Computed values

AM05 gives Cd replacing Zn (Cd_Zn) in LiZn2GaS4 (I-42m) (1/8 substitution) a calculated largest spacing between adjacent energy levels near the Fermi level of 2.606 eV and a calculated HOMO-LUMO gap of 2.606 eV.
HISS predicts that a (0 1 0)-oriented surface of SrYAgSTe2 (Cmcm) (7.1 Å thin film) (remark: doubtful: it includes the strain energy of another functional's geometry) has a surface energy of 0.49 J/m^2.
r2SCAN+SOC gives the (0001) surface of Au2Bi3 (P63/mmc) (13.3 Å film) a surface energy of 0.41 J/m^2.
PET-OMat-S (machine-learned potential) gives Zn5NiSe8 (F-43m) an average volume per atom of 21.3 A^3/atom.
HISS gives a (1 0 0)-oriented surface of RbBi2Br7 (P-1) (14.7 Å thin film) an electron affinity (EA) of 3.97 eV.
LDA predicts that TiCu2Al (Fm-3m) has a density of states within about 0.4 eV of the Fermi energy of 0.470 states/eV per atom.
PBEsol predicts that a neutral C-on-Ga antisite defect (C_Ga) (next to 6 Ga and 6 Mo) in VMo3Ga2C2 (P3m1) (32-atom host supercell, chemical potentials taken from the elemental phases) has a formation energy E_f of 3.51 eV.
rev-vdW-DF2 gives In replacing Mo (In_Mo) (site 2 of 2) in TaMo3Se6Te2 (P-6m2) (doped with 16.7% indium) a density of states within about 0.4 eV of the Fermi energy of 0.346 states/eV per atom.